Simulation summary

F in an interstitial position (F_{i}) in hexagonal La2O3 was studied in r2SCAN (remark: the guest may have taken a host atom's site), where its Bader charge of the F atom in charge state +1 equals -0.82 e.
Within r2SCAN, F on O's site in anatase TiO2 (space group I41/amd) is found to have a Bader charge of the F atom in charge state +1 of -0.78 e.
an adatom of F on free-standing monolayer InSe was studied in HSE06 (remark: the same atoms are lower as another defect; such sites, shapes and spins missed their lab check), where its net Bader charge of F in the 0 charge state equals -0.75 e, its net spin polarization N_↑ − N_↓ in the -1 charge state equals 0.0 μ_B, its nearest-neighbor distance of the F atom (to In) in the -1 charge state equals 2.02 Å, its height of the F atom above the outermost atomic plane (q = -1) equals 1.53 Å and its net Bader charge of F in the -1 charge state equals -0.78 e.
Within r2SCAN, a F-on-O substitution (FO) in cubic Sc2O3 (remark: this charge state isn't settled; may be far off, from a poor partition) is found to have a Bader charge of the F atom in charge state +1 of -0.84 e and a Bader charge of the F atom in charge state -1 of -0.85 e.
F in an interstitial position (F_{i}) in diamond-cubic Ge was studied in r2SCAN, where its Bader charge of the F atom in charge state +1 equals -0.79 e and its Bader charge of the F atom in charge state -1 equals -0.84 e.
Within r2SCAN, a F-on-N substitution (FN) in c-BN is found to have a Bader charge of the F atom in charge state +2 of -0.82 e, a Bader charge of the F atom in charge state +1 of -0.84 e and a Bader charge of the F atom in charge state 0 of -0.86 e.
Interstitial F in YAl3N4 (space group Cm) (an ordered alloy) was studied in r2SCAN (remark: the guest may have taken a host atom's site; this charge state isn't settled), where its Bader charge of the F atom in charge state +3 equals -0.92 e.
Within r2SCAN, F on As's site in zinc-blende AlAs (space group F-43m) is found to have a Bader charge of the F atom in charge state +2 of -0.97 e and a Bader charge of the F atom in charge state 0 of -1.02 e.
F in an interstitial position (F_{i}) in sapphire (Al2O3) was studied in r2SCAN, where its Bader charge of the F atom in charge state +3 equals -0.91 e, its Bader charge of the F atom in charge state +2 equals -0.91 e, its Bader charge of the F atom in charge state +1 equals -0.92 e and its Bader charge of the F atom in charge state -1 equals -0.94 e.
Within r2SCAN, F in an interstitial position (F_{i}) in Si2ON2 (space group No. 36) is found to have a Bader charge of the F atom in charge state +1 of -0.35 e, a Bader charge of the F atom in charge state 0 of -0.57 e and a Bader charge of the F atom in charge state -1 of -0.89 e.
F in an interstitial position (F_{i}) in ordered Hf0.5Zr0.5O2 (space group No. 65) was studied in r2SCAN (remark: the guest may have taken a host atom's site), where its Bader charge of the F atom in charge state +1 equals -0.82 e.
F in an interstitial position (F_{i}) in cuprite (Cu2O) was studied in r2SCAN, where its Bader charge of the F atom in charge state -1 equals -0.81 e.
Within LAK, F_N in the TiN(001)–m-HfO2(010)–TiN(001) capacitor stack with 3.7 surplus O per nm² (electrode termination layer at interface 1, number of Ti neighbours = 5, sheet density 9.4×10¹³/cm²) (remark: one site in one model) is found to have a Bader partial charge of F of -0.87 e.